CaScCuS2Te in Cmcm, #63, Te_S×, supercell size: 36 atoms, reference: pure elements by GAM (remark: doubtful: it includes the strain energy of another functional's geometry) => formation energy 1.4 eV
Pt5Cu in P4/mmm, neutral C interstitial, 24-atom cell, Pt-rich by r2SCAN => formation energy 1.9 eV
MgSnIn4Se8 in R3m, #160, v_Se× (next to 3 In and 1 Sn), supercell size: 28 atoms, reference: pure elements by r2SCAN+SOC (remark: doubtful: it includes the strain energy of another functional's geometry) => formation energy 1.0 eV
Y5Pd4Ga in P4/mmm, #123, v_Y× (site 1 of 3), supercell size: 40 atoms, reference: pure elements by r2SCAN+rVV10 => formation energy 2.6 eV